Calculated properties

Q: What does optB88-vdW give for K2SrCdCl6 (space group Fm-3m)?
A: The E_f is -2.06 eV per atom.

Q: What does PBEsol give for In2Ga2P3Bi (space group Cmm2)?
A: The E_f is -0.11 eV per atom.

Task: estimate the PBEsol result for Au5Ag (space group P-62m).
Answer: E_f -0.02 eV per atom

Task: estimate the MACE-MPA-0 (machine-learned potential) result for CaMg3La2 (space group P4/mmm).
Answer: E_f -0.10 eV per atom

Q: What does PBEsol give for NbCo5 (space group P-62m)?
A: The E_f is -0.06 eV per atom.

Task: estimate the SCAN+rVV10 result for BaMgS2O8 (space group R-3).
Answer: E_f -2.44 eV per atom

Task: estimate the vdW-DF result for Cs2RbGaF6 (space group R-3).
Answer: E_f -3.19 eV per atom

Q: What does SevenNet-l3i5 (machine-learned potential) give for YHfN (space group P-6m2)?
A: The E_f is -1.00 eV per atom.